First-principles data

Formula; Space group; Case; Functional; Remark; Result
ZnAl2P2I2; Fmm2; freestanding sheet, 1-layer-thick film; PBE+D3(BJ); doubtful; ionization potential (IP) 4.9 eV
Cd2SSe; P4/mmm; (110) surface, 11.1 Å film; WC; doubtful; electronic DOS in a window of about ±0.2 eV centered on the Fermi energy 0.099 states/eV per atom